Simulation summary

We ran harmonic transition-state theory on rev-vdW-DF2 on the reaction Mo(HN(CH3)2)N* → MoN* + HN(CH3)2* on Mo/N-terminated β-Mo2N(001) (remark: this method missed its lab check on barriers) and found that its log10 of the site-normalized backward rate constant in s⁻¹ at unit coverages, 300 °C is 6.6.